{"formula": "FeVO4", "sg": "Cmcm", "case": "ion: H, by: interstitial, directions: 1", "xc": "a learned potential (on structures that it relaxed and DFT didn't)", "MLIP migration barrier of interstitial H along the lowest-energy path [eV]": 0.32}
{"formula": "tetragonal BaO2", "sg": "I4/mmm", "case": "ion: H, by: interstitial, directions: 1", "xc": "a learned potential (on structures that it relaxed and DFT didn't)", "MLIP migration barrier of interstitial H along the lowest-energy path [eV]": 0.35}
{"formula": "Fe2O3", "sg": "Pbcn", "case": "ion: H, by: interstitial, directions: 1", "xc": "a learned potential (on structures that it relaxed and DFT didn't)", "MLIP migration barrier of interstitial H along the lowest-energy path [eV]": 0.18}
{"formula": "Ca2MgO3", "sg": "P-3m1", "case": "ion: H, by: interstitial, directions: 1", "xc": "a learned potential (on structures that it relaxed and DFT didn't)", "MLIP migration barrier of interstitial H along the lowest-energy path [eV]": 0.40}
{"formula": "TiO2 (titanium dioxide)", "sg": "Pmmn", "case": "ion: H, by: interstitial, directions: 1", "xc": "a learned potential (on structures that it relaxed and DFT didn't)", "MLIP migration barrier of interstitial H along the lowest-energy path [eV]": 0.78}
{"formula": "pyrochlore gadolinium titanate", "case": "ion: H, by: interstitial, directions: 1", "xc": "a learned potential (on structures that it relaxed and DFT didn't)", "MLIP migration barrier of interstitial H along the lowest-energy path [eV]": 0.48}